Calculated properties

With transition-state theory on HSE06-D3(BJ)//r2SCAN+rVV10 with a CCSD(T) cluster correction, we obtain for the etch step (*NH)(*O)2SiF + HF(g) + HF(g) → (*NH)(*O)SiF2 + *OH + HF(g) (HF breaking the Si-O back bond, with a second HF as the proton's relay; NH in place of one of the site's O neighbours) on hydroxylated α-cristobalite SiO2(101) (4.9 OH/nm², single silanols) (A_cell = 1.63 nm²) (remark: r2SCAN+rVV10 missed its lab check on barriers; a higher saddle may lie on the way) a log10 of the forward rate constant (s⁻¹) at 25 °C, starting from the adsorbed reactant of -18.5, a log10 of the forward rate constant (s⁻¹) at 250 °C, starting from the adsorbed reactant of -5.5 and a log10 of the forward rate constant (s⁻¹) at 600 °C, starting from the adsorbed reactant of 1.3.
Calculations on the reaction N-H* + BEt3 → N-BEt2* + C2H6 (first ligand exchange) on (0001)-oriented beta-Si3N4 with surface concentrations of 6.0 NH2/nm2 and 6.0 NH/nm2 (A_cell = 1.50 nm²) with transition-state theory on r2SCAN+rVV10 (remark: this method missed its lab check on barriers) yield a log_10 k(100 °C) for barrier crossing by the adsorbed reactant (k in s⁻¹) of -6.2, a log_10 k(200 °C) for barrier crossing by the adsorbed reactant (k in s⁻¹) of -2.1, a log_10 k(300 °C) for barrier crossing by the adsorbed reactant (k in s⁻¹) of 0.6 and a log_10 k(400 °C) for barrier crossing by the adsorbed reactant (k in s⁻¹) of 2.5.
With transition-state theory on HSE06-D3(BJ)//r2SCAN+rVV10, we obtain for the reaction SiH(NMe2)3 → SiH(NMe2)2* + NMe2* (dissociative adsorption) on bare Si(100)-p(2×2) with asymmetric dimers (A_cell = 1.18 nm²) (remark: r2SCAN+rVV10 missed its lab check on barriers) a log_10 k(100 °C) for barrier crossing by the adsorbed reactant (k in s⁻¹) of 5.5, a log_10 k(200 °C) for barrier crossing by the adsorbed reactant (k in s⁻¹) of 7.1, a log_10 k(300 °C) for barrier crossing by the adsorbed reactant (k in s⁻¹) of 8.1 and a log_10 k(400 °C) for barrier crossing by the adsorbed reactant (k in s⁻¹) of 8.9.